{"formula": "orthorhombic MgZnO₂ (Pmc2₁) doped with Ce at 3.12% of the Zn sites, i.e. 6.6×10²⁰ Ce per cm³", "case": "non-SOC calculation, ordered alloy host at its undoped r2SCAN lattice constants, periodic neutral impurity array", "xc": "LAK on r2SCAN geometries", "remark": "the same calculation in HSE06 missed its lab check", "optical mass for E ∥ a in the rigid-band model of the undoped crystal at matched electron density [m_0]": 0.432, "optical effective mass along b of the undoped host in the rigid-band approximation at the same electron concentration [m_0]": 0.449, "electron optical mass parallel to c for the rigid-band host at equal carrier concentration [m_0]": 0.442}